* bare Al(111), Hf atom (bonded to 4 N, and to 2 Al of the surface) of intact adsorbed Hf(NEtMe)4, coverage 0.69 per nm²: PBEsol ΔSCF on r2SCAN+rVV10 geometries (remark: its lab check passed, but had no case like this; its calibration, in a metal, may not carry over; less sure for a transition metal in a compound) Hf 4f7/2 binding energy (referenced to the Fermi level, calibrated to one measured line) 15.67 eV